DFT results

With optB86b-vdW, we obtain for GeTe (Pmn21) a crystallographic density Dx of 6.10 g/cm³. Experimentally, GeTe (R3m) has a density of 6.2 g/cm³ (approximate).
With r²SCAN, we obtain for InGeP (No. 160) a crystallographic density Dx of 4.87 g/cm³ and an E_coh of 3.43 eV per atom.
Calculations on Cs2LiAlCl6 (Fm-3m) with r2SCAN+rVV10 yield a crystallographic density Dx of 3.41 g/cm³, an E_compound − E_competing phases of 29 meV/atom and an E_coh of 3.65 eV per atom.
Calculations on AlMgY (No. 216) with PBEsol yield a crystallographic density Dx of 2.97 g/cm³ and a density of states at the Fermi level of 0.11 per eV per atom.